With r2SCAN+U, we obtain for Mg in an interstitial position in lanthanum nickel oxide La₂NiO₄ [Cmce] (remark: with the framework broken) a binding energy (BE) of one additional Mg atom of -0.31 eV.

With r²SCAN, we obtain for Mg in an interstitial position in Sc₂C (discandium carbide) [P-3m1] a binding energy (BE) of one additional Mg atom of -1.78 eV, a single-Mg insertion potential of -0.89 V, an effective volume of one added magnesium atom of 20.3 Å^3 and a change in total cell magnetisation on addition of one magnesium atom of 0.00 Bohr magnetons.

Calculations on interstitial Mg in Hf3ZnN [Cmcm] with r²SCAN (remark: with one Zn atom pushed out of its site, with the framework broken) yield a binding energy (BE) of one additional Mg atom of -4.17 eV.

Calculations on interstitial Mg in In2AlN3 [Cmc21] with r²SCAN (remark: may include the filling of a band) yield a binding energy (BE) of one additional Mg atom of -3.09 eV and a single-Mg insertion potential of -1.54 V.

With r²SCAN, we obtain for Mg in an interstitial position in H-type lanthanum pyrosilicate a binding energy (BE) of one additional Mg atom of -3.34 eV, a single-Mg insertion potential of -1.67 V, an effective volume of one added magnesium atom of 8.5 Å^3 and a change in total cell magnetisation on addition of one magnesium atom of 2 Bohr magnetons.

Calculations on interstitial Mg in Fe5Ge [P-3m1] with r²SCAN (remark: with the framework broken) yield a binding energy (BE) of one additional Mg atom of -4.70 eV.

Calculations on interstitial Mg in BaNb7O9 [P4/mmm] with r²SCAN yield a binding energy (BE) of one additional Mg atom of -0.70 eV, a single-Mg insertion potential of -0.35 V, an effective volume of one added magnesium atom of 11.3 Å^3 and a change in total cell magnetisation on addition of one magnesium atom of 0.00 Bohr magnetons.

With r²SCAN, we obtain for interstitial Mg in IrB [P-6m2] (remark: for that concentration alone, with the framework broken) a binding energy (BE) of one additional Mg atom of -1.43 eV.

With r²SCAN, we obtain for interstitial Mg in PtN2 [Pa-3] a binding energy (BE) of one additional Mg atom of -7.09 eV, a single-Mg insertion potential of -3.54 V, an effective volume of one added magnesium atom of 20.8 Å^3 and a change in total cell magnetisation on addition of one magnesium atom of 1.7 Bohr magnetons.

With r2SCAN+rVV10, we obtain for Mg in an interstitial position in mercury cadmium sulfide HgCd₄S₅ [R3m] (remark: with one Hg atom pushed out of its site, with the framework broken) a binding energy (BE) of one additional Mg atom of 0.77 eV.